Simulation summary

The (11-20) surface of SrCu2Se2 (space group P-3m1) (6.2 Å film) was studied in hybrid DFT (HSE06), where its calculated band gap equals 1.88 eV.
Within DFT (r2SCAN), the (0001) surface of Co2Si3 (space group P-3m1) (4.6 Å film) is found to have a calculated band gap of 0.00 eV.
a (100)-oriented tetragonal HfTaSi surface (space group P4/nmm) (9.5-Å-thick slab) was studied in DFT (PBEsol), where its calculated band gap equals 0.00 eV.
The (110) surface of NbRu2RhAl2 (space group P4mm) (8.6 Å film) was studied in hybrid DFT (HSE06), where its calculated band gap equals 0.00 eV.
Within DD-RSH-CAM, rhombohedral CsRb2Au3SbAs (space group R3m) is found to have a calculated band gap of 1.97 eV.
monoclinic Pt4Au (space group C2/m) was studied in DFT (r2SCAN), where its calculated band gap equals 0.00 eV.
a (11-20)-oriented rhombohedral AlBN2 surface (space group R3m) (4.3-Å-thick slab) was studied in sX-LDA, where its calculated band gap equals 2.04 eV.
Within HISS+SOC, a (010)-oriented monoclinic Pb3Sn2S2Te3 surface (space group Cm) (6.5-Å-thick slab) is found to have a calculated band gap of 0.59 eV.